{"formula": "La4Cu2Ga2Si2BrF", "sg": "R3m, #160", "xc": "r²SCAN+rVV10", "net magnetization [μB per atom]": 0.00}